Simulation summary

revPBE gives WMoIrPt in Pmm2 a DOS within ~0.2 eV of EF of 0.508 states/eV per atom and an average vF of 5.308 10⁵ m/s.